First-principles data

* Tl2HgGeBr6 (R3), In substituting for Tl (site 1 of 2), 1 in 6: HSE06 hybrid DFT computed largest gap near EF 1.260 eV, computed gap between the highest occupied and lowest unoccupied levels 1.260 eV
* Al4CuNiCo2 (Amm2), neutral vacancy on the Al sublattice (site 2 of 2), 32-atom supercell, elemental reference states: DFT (PBEsol) ΔEf 2.84 eV
* RuSrPF (P4/nmm), (100) slab, 6.0 Å thick film: r2SCAN meta-GGA surface energy σ 1.35 J/m^2
* Mo2VNb (Fm-3m), (110) slab, 4.4 Å thick film: DFT (PBEsol) work function Φ 4.48 eV
* NbSe2 (P-6m2), Ge at the Se position (site 4 of 4), on 1 of 24 sublattice sites: SevenNet-0 (machine-learned potential) (remark: doubtful: it includes the strain energy of another functional's geometry) ΔE_sub 1.71 eV
* Mn3Fe4Co (Pmm2): DFT (PBEsol) (remark: doubtful) incompressibility 274 GPa
* CdSnSeTe (R3m), sheet, 1 layer: r2SCAN+D3(BJ) ΔEf -0.18 eV per atom
* Os3Pu5 (C2/c): r2SCAN meta-GGA (remark: doubtful) electronic density of states near the Fermi level (within about 0.4 eV) 1.714 states/eV per atom, spin polarization near the Fermi level 66.42 %, maximum local spin moment 5.103 μ_B
* ordered Mg1.5Cd0.5SnO4 (C2/m), neutral vacancy on the Sn sublattice, 28-atom supercell, elemental reference states: AM05 (remark: doubtful: it includes the strain energy of another functional's geometry) ΔEf 10.33 eV
* Co3Si7 (Im-3m), In at the Si position (4-fold site), on 1 of 28 sublattice sites: vdW-DF-cx (remark: doubtful: it includes the strain energy of another functional's geometry) ΔE_sub 0.91 eV
* SnZn5CaLi5 (Cm): DFT (PBEsol) density 4.244 g/cm3, mean NN distance 2.664 Å, cell length a 14.96 Å, b 4.451 Å, cell length c 6.846 Å, β (conventional cell) 116.7 deg
* SnPtS3Te (Cm), neutral Te-on-Sn antisite (site 2 of 2), 24-atom cell: r2SCAN+D3(BJ) electronic density of states near the Fermi level (within about 0.4 eV) 0.123 states/eV per atom
* TaFeBa2O6 (P4/mmm): DFT (PBEsol) (remark: not the ground state) electronic density of states near the Fermi level (within about 0.4 eV) 0.214 states/eV per atom, spin polarization near the Fermi level -43.20 %, maximum local spin moment 3.251 μ_B
* L12 Rh3Ti, Re at the Ti position, on 1 of 8 sublattice sites: vdW-DF-C09 (remark: doubtful: it includes the strain energy of another functional's geometry) ΔE_sub 1.66 eV
* ZnCaSrAs2 (Cmc21): DFT (PBEsol) incompressibility 49 GPa
* Ru2BaGe2 (Fddd), neutral native Ru interstitial, 30-atom host supercell: r2SCAN+SOC electronic density of states near the Fermi level (within about 0.4 eV) 0.436 states/eV per atom
* Y3WO7 (C2221): r2SCAN meta-GGA electronic density of states near the Fermi level (within about 0.4 eV) 0.230 states/eV per atom
* AlAuZr (F-43m): DD-r2SCANH computed bandgap 0.93 eV
* CoFe2Mn (Pmm2), (110) slab, 5.7 Å thick film: PET-OMat-S (machine-learned potential) surface energy σ 2.66 J/m^2
* PdK2S2 (Cmc21), (010) slab, 22.9 Å thick film: AM05 ionization energy 2.85 eV
* Hf5Sb3 (Fmmm), neutral vacancy on the Hf sublattice (11-fold site), 32-atom host supercell: r2SCAN meta-GGA electronic density of states near the Fermi level (within about 0.4 eV) 0.507 states/eV per atom
* Zn2Sn4CdBeTe8 (P-1): PET-OMAD-S (machine-learned potential) ΔEf -0.20 eV per atom
* ordered Mg0.5Zn0.5Se (I-42d), (110) slab, 8.2 Å thick film: PET-OMat-S (machine-learned potential) surface energy σ 0.36 J/m^2
* WS2O (P6/mmm): HSEsol computed bandgap 0.00 eV
* ordered TiSSe0.5Te0.5 (Pm): r2SCAN+D3(BJ) electronic density of states near the Fermi level (within about 0.4 eV) 0.581 states/eV per atom
* SrPtIn (P213), (001) surface, 10.5 Å film: PET-OMat-S (machine-learned potential) surface energy σ 0.64 J/m^2
* chalcopyrite InAgS2 (I-42d), Ge at the In position, on 1 of 8 sublattice sites: r2SCAN meta-GGA ΔE_sub 1.90 eV
* Nb3B2 (P4/mbm), (101) slab, 8.7 Å thick film: r2SCAN+SOC work function Φ 3.75 eV; vs lab value: Nb3B2 (P4/mbm): work function = 3.37 eV (298 K)
* baryte (BaSO4), neutral vacancy on the Ba sublattice, 48-atom supercell, elemental reference states: r2SCAN+D3(BJ) ΔEf 12.68 eV
* CdKRbO2 (I4mm), (110) slab, 8.5 Å thick film: HSE06 hybrid DFT CBM depth below vacuum 1.77 eV
* ordered Mg0.2Hg0.4Zn0.4Se (I-4m2), (100) slab, 6.2 Å thick film: MS-B86bl ionization energy 5.31 eV
* CdO (Pm-3n), neutral vacancy on the O sublattice, 24-atom cell, Cd-rich growth conditions: HSE06 hybrid DFT (remark: doubtful: it includes the strain energy of another functional's geometry) ΔEf 0.68 eV